First-principles data

According to DFT (PBE), Nb3Mo3PtAl (R3) (-2% uniaxial strain along [0001]) has a unit cell dimension a of 7.257 angstrom, a c of 8.602 angstrom, a density of 10.01 g/cm³, an average nearest-neighbor distance of 2.592 angstrom, a shortest Mo nearest-neighbour distance of 2.519 angstrom and a d_max from Mo to its first coordination shell of 3.154 angstrom.

At the DFT (PBEsol) level, ordered Ba0.5Sr0.5TiO3 (Pmm2) (+0.5% biaxial strain in the (100) plane) shows a unit cell dimension a of 3.920 angstrom, a lattice constant b of 7.900 angstrom, a c of 4.000 angstrom, a density of 5.585 g/cm³, an average nearest-neighbor distance of 2.076 angstrom and a shortest O nearest-neighbour distance of 1.858 angstrom.

According to DFT (PBE), Pb2SnS2Se (Cm) has a unit cell dimension a of 7.407 angstrom, a lattice constant b of 4.253 angstrom, a c of 10.44 angstrom, a density of 6.832 g/cm³, an average nearest-neighbor distance of 2.863 angstrom and a conventional-cell β of 90.33 degrees.

According to DFT (LDA), CuPt-ordered Ga0.5Al0.5As (R3m) (-1.5% uniaxial strain along [0001]) has a unit cell dimension a of 3.998 angstrom, a c of 19.22 angstrom, a density of 4.616 g/cm³, an average nearest-neighbor distance of 2.423 angstrom, a shortest Ga nearest-neighbour distance of 2.425 angstrom and a d_max from Ga to its first coordination shell of 2.441 angstrom.

According to DFT (PBEsol), MoAg (Cmmm) has a unit cell dimension a of 3.350 angstrom, a lattice constant b of 4.063 angstrom, a c of 4.635 angstrom, a density of 10.73 g/cm³, an average nearest-neighbor distance of 2.633 angstrom and a shortest Ag nearest-neighbour distance of 2.633 angstrom.

Measurements on MnS (Fm-3m) find a density of 4 g/cm³ (green form). At the DFT (PBE) level, MnS (Cmc21) shows a unit cell dimension a of 3.901 angstrom, a lattice constant b of 6.632 angstrom, a c of 6.402 angstrom, a density of 3.489 g/cm³, an average nearest-neighbor distance of 2.368 angstrom and a shortest S nearest-neighbour distance of 2.368 angstrom.

In the lab, Mn2N (phase not stated) shows a density of 6.572 g/cm³ (X-ray density). According to DFT (PBE), ζ-Mn2N has a unit cell dimension a of 4.387 angstrom, a lattice constant b of 5.543 angstrom, a c of 4.816 angstrom, a density of 7.026 g/cm³, an average nearest-neighbor distance of 1.922 angstrom and a shortest Mn nearest-neighbour distance of 1.922 angstrom.

According to DFT (PBEsol), ordered Cd0.5Hg0.5Te (Pmn2_1) has a unit cell dimension a of 4.595 angstrom, a lattice constant b of 7.950 angstrom, a c of 7.546 angstrom, a density of 6.846 g/cm³ and an average nearest-neighbor distance of 2.815 angstrom.

According to DFT (PBE), ordered K0.5Na0.5Co2Se2 (C2/m) (-0.75% biaxial strain in the (001) plane) has a unit cell dimension a of 13.33 angstrom, a lattice constant b of 3.835 angstrom, a c of 7.743 angstrom, a density of 5.352 g/cm³, an average nearest-neighbor distance of 2.523 angstrom and a shortest Co nearest-neighbour distance of 2.332 angstrom.

At the DFT (r2SCAN) level, Sn2ZnO3 (C2/m) (+2% biaxial strain in the (001) plane) shows a unit cell dimension a of 9.693 angstrom, a lattice constant b of 5.492 angstrom, a c of 8.219 angstrom, a density of 5.764 g/cm³, an average nearest-neighbor distance of 2.113 angstrom and a shortest Sn nearest-neighbour distance of 2.172 angstrom.

According to DFT (PBEsol), Ta2W2NbC5 (C2) (at 8 GPa) has a unit cell dimension a of 6.387 angstrom, a lattice constant b of 5.105 angstrom, a c of 6.538 angstrom, a density of 13.75 g/cm³, an average nearest-neighbor distance of 2.188 angstrom and an average Nb-site bond length (6 nearest neighbors) of 2.214 angstrom.

At the DFT (LDA) level, ScCu2InO4 (C2/m) (-1% biaxial strain in the (001) plane) shows a unit cell dimension a of 11.36 angstrom, a lattice constant b of 3.191 angstrom, a c of 5.654 angstrom, a density of 5.741 g/cm³, an average nearest-neighbor distance of 1.874 angstrom and a shortest In nearest-neighbour distance of 2.142 angstrom.